Computed values

According to RPBE on rescaled r2SCAN geometries, cleavage through a sheet of In on Al sites in the (111) plane of Al (Fm-3m) (3.63 In per nm² or 1 per 4 primitive cells of the plane, neutral cell, cut between atomic planes 2.30 Å apart) (remark: not checked against measurements) has an energy per unit cross-sectional area to cleave into two relaxed surfaces of 0.990 J/m2.
At the DFT-r2SCAN level, an In atom (bonded to 6 O; 3.37 Å from the defect) at interstitial H (charge -1; as H on metal; nearest metals Zn at 1.7 Å, In at 1.8 Å, Zn at 3.0 Å, In at 3.2 Å and In at 3.3 Å) in a-In-Zn-O (cation ratio In:Zn = 2:1) (remark: not checked against measurements; a learned potential made the glass; usually not the lowest form at this charge; without the cell's charged background, about 0.2 eV higher per unit of positive charge; with the core hole its sign may differ) shows an initial-state indium 1s core-electron binding energy minus its mean value in the film without defects of 0.12 eV and an initial-state ΔBE(In 1s) vs. the same atom without the defect of 0.15 eV.
At the ωB97M(2)//PBE0-D3(BJ) level, the gas-phase reaction S(OiPr)2 → SH(OiPr) + Me2CO (remark: not checked against measurements) shows an enthalpy change of the reaction at 298 K of 6.8 kJ/mol.
At the ωB97X-D3(BJ) level, gaseous WO(OH)2⁻ (doublet, anion of: dihydroxooxotungsten) shows a minimum center–ligand bond length r(W–O) of 1.717 angstrom, a maximum centre-to-ligand W–O distance of 1.957 angstrom, a minimum O-W-O angle of 118 deg and a largest ∠O–W–O of 121 deg.